formula  space group  system  theory  remark  result
Ir₂CaB₂  #70  crystal structure from r²SCAN, cell edges a, b, c in order of increasing length  DFT-HSE06  -  ballistic conductance per unit area across the (001) plane 0.106 ×10¹⁵ S/m²; ballistic conductance per unit area across the (100) plane 0.124 ×10¹⁵ S/m²; ballistic conductance per unit area across the (010) plane 0.185 ×10¹⁵ S/m²; ballistic conductance per unit area across the (110) plane 0.148 ×10¹⁵ S/m²; ballistic conductance per unit area across the (101) plane 0.131 ×10¹⁵ S/m²; ballistic conductance per unit area across the (011) plane 0.164 ×10¹⁵ S/m²
an isolated pair of neutral S and Nb atoms  -  lowest electronic state found, spin-unrestricted  scalar-relativistic r²SCAN  -  ⟨S²⟩ at 1.8 Å 3.77; ⟨S²⟩ at 2 Å 3.80
gaseous GeHBr2⁻  -  singlet, anion of: dibromogermyl radical  ωB97X-D3(BJ)  -  Ge–H distance 1.597 angstrom; r(Ge-Br) (center to ligand) 2.472 angstrom; Br–Ge–Br angle 99 degrees; bromine–germanium–hydrogen angle 92 degrees
bulk crystalline SnF₄  I4/mmm  etch reaction SnF4(s) + 3 CH3SH(g) → SnF(SCH3)3(g) + 3 HF(g)  HSE06-D3(BJ)//r²SCAN+rVV10  only r2SCAN+rVV10 has a lab check's verdict  energy change of the overall reaction per etched atom 0.82 eV
the reaction MoOBr* → MoO* + Br* on Mo(110)  -  -  rev-vdW-DF2  -  length of the breaking Mo-Br bond in the transition state 3.33 angstrom; absolute value of the transition-state imaginary frequency, frozen slab 54 cm^-1; Bader charge on the adsorbate in the transition state (net) -1.31 e; zero-point energy correction to the forward activation energy -0.01 eV
β-Si₃N₄(0001), surface coverage 6.0 OH nm⁻² and 6.0 NH nm⁻²  -  reaction O-H* + SiMe3(NMe2) → O-SiMe3* + HNMe2 (first ligand exchange), surface supercell of 1.50 nm²  rev-vdW-DF2//r²SCAN+rVV10  r2SCAN+rVV10 missed its lab check on barriers  activation barrier relative to the adsorbed state 0.70 eV; apparent activation energy (TS relative to the separated reactants) -0.21 eV; E_a,rev (from adsorbed products) 1.53 eV; overall energy barrier including desorption (largest rise from any state to a later one) 0.90 eV
pristine TiN(100)  -  O atom (bonded to H and C; donating an H bond to N) of intact adsorbed EtCOOH, 0.86 nm⁻² coverage  r²SCAN+rVV10  at best metastable, as a reacted form is lower  bond distance R(O–H) 1.05 angstrom; bond distance R(O–C) 1.31 angstrom; r(H···N) as hydrogen-bond donor 1.57 angstrom; vertical distance above the highest heavy atom of the adsorbate-free surface 2.6 angstrom
product adduct in the gas-phase ligand-exchange reaction of WCl₅ with Zn(C₂H₅)₂ to give W(C₂H₅)Cl₄ and Zn(C₂H₅)Cl  -  doublet spin state  ωB97X-V  -  W-Cl bond length (bond that breaks during the reaction) 2.54 angstrom; MBO(W–Cl) for the bond broken during the reaction 0.59; Zn-C bond length (bond that breaks during the reaction) 4.40 angstrom; MBO(Zn–C) for the bond broken during the reaction 0.00; W-C internuclear distance for the bond formed in going from reactants to products 2.08 angstrom; Mayer bond index of the W-C bond that the reaction creates 1.13
*WOCl₄ → *WCl₄ + *O over W(110)  -  -  harmonic transition-state theory on r²SCAN+rVV10//rev-vdW-DF2  the same calculation in rev-vdW-DF2 missed its lab check on barriers; it probably has a faster way to split  log10 of the rate constant of the forward reaction in s⁻¹ at 200 °C 10.4; log10 of the rate constant of the forward reaction in s⁻¹ at 300 °C 10.8; log10 of the rate constant of the forward reaction in s⁻¹ at 400 °C 11.1; log10(k_rev/s⁻¹) at 300 °C, per site at unit coverages 0.6; log10 of the reactive sticking coefficient at 300 °C 0.0
In-Ga-Zn oxide (amorphous, 3:1:2 metal atomic ratio)  -  Ga atom (bonded to 5 O; 2.62 Å from the defect) at interstitial H (charge -1; as a hydroxyl; nearest metals Zn at 2.5 Å, Ga at 2.6 Å, Zn at 2.6 Å, Zn at 2.6 Å and In at 2.7 Å)  DFT-r2SCAN  such values missed their lab check; a learned potential made the glass; it may ionize in a larger cell; metals trap two of the electrons, and in HSE06 such forms are almost never as stable as charge +1; includes a lasting rearrangement of the glass  NQCC C_Q for Ga-71 11.2 MHz; asymmetry parameter of the nuclear quadrupole interaction 0.30
amorphous HfO2 with 6.7 OH per nm²  -  MoCl5 adsorbed, 1.19 nm² cell  r²SCAN+rVV10  includes a rearrangement of the surface; one patch of a glass that a learned potential made  change in the surface-normal dipole moment per cell on adsorption, positive if its positive end is on the vacuum side -0.54 e Å; ZPE correction to E_ads 0.03 eV; harmonic entropy change of adsorption, ΔS_ads(250 °C, 1 bar) -193 J/(mol K)
gas-phase reaction Si(CH3)3(N(C(CH3)(NCH3))(CH3)) → HMe-amd + Si(CH2)(CH3)2  -  HMe-amd: N,N'-dimethylacetamidine  r²SCAN+rVV10//PBE0-D3(BJ)  not checked against measurements  ΔH_rxn at 298 K 263.4 kJ/mol
In-Ga-Zn oxide (amorphous, 5:1:6 metal atomic ratio)  -  O atom (neighbours Ga at 1.91 Å (which has 4 O), Zn at 2.01 Å (4 O), In at 2.26 Å (5 O), In at 2.28 Å (5 O); 2.14 Å from the defect) at an O vacancy (charge +2; the missing O was bonded to 1 In, 1 Ga and 2 Zn; nearest metals Zn at 2.0 Å, Ga at 2.1 Å, In at 2.3 Å, Zn at 2.8 Å and Zn at 3.0 Å)  LAK ΔSCF on r²SCAN geometries  not checked against measurements; a learned potential made the glass; without the cell's charged background, about 0.2 eV higher per unit of positive charge  ΔE_B(O 1s) with respect to the pristine-film O average 1.35 eV
monoclinic Ga₂O₃  -  S-H pair (S_{O}–Hᵢ), net charge +1, at the O lattice position having 3 Ga atoms 1.84 to 1.94 Å away  DFT-r2SCAN  such values missed their lab check  initial-state ΔBE(O 1s) vs. defect-free crystal (single atom at r = 1.8 Å from defect center) 2.12 eV; initial-state ΔBE(O 1s) vs. defect-free crystal (single atom at r = 2.6 Å from defect center) 0.34 eV; initial-state O 1s core-level binding-energy shift relative to the perfect crystal (single atom 2.7 Å from the defect center, lower value of the 2 inequivalent sites at that distance) 0.34 eV; O 1s BE shift vs. defect-free bulk in the initial-state approximation (single atom 2.7 Å from the defect centre, higher-valued of 2 environments at this distance) 0.48 eV; initial-state ΔBE(O 1s) vs. defect-free crystal (single atom at r = 2.8 Å from defect center) 0.25 eV; initial-state ΔBE(O 1s) vs. defect-free crystal (single atom at r = 3.3 Å from defect center) 0.38 eV
interstitial N at the (103)[010] symmetric tilt grain boundary in C11b WSi2  -  one solute atom per 1.00 nm²  DFT-PBEsol  not checked against measurements  change in ideal work of separation per segregant atom, Rice-Wang thermodynamic model, segregant remaining at its as-fractured site (negative if embrittling) -2.71 eV
In-Ga-Zn oxide (amorphous, 1:1:2 metal atomic ratio)  -  In atom (neighbours O at 2.06, 2.14, 2.16, 2.21 and 2.26 Å; nearest metal Zn at 3.03 Å; 2.11 Å from the defect) at an O vacancy (charge +1; the missing O was bonded to 1 In, 1 Ga and 2 Zn; nearest metals Zn at 1.8 Å, Zn at 2.1 Å, In at 2.1 Å, Ga at 2.4 Å and Zn at 3.5 Å)  HSE06 on r²SCAN geometries  a learned potential made the glass; it may ionize in a larger cell; this form is never the stable one in HSE06  N_s↑ − N_s↓ in the atom's PAW sphere 0.009 electrons; α minus β p-electron population in the atom's PAW sphere 0.006 electrons; atomic d spin population ρ_d within the PAW radius 0.002 electrons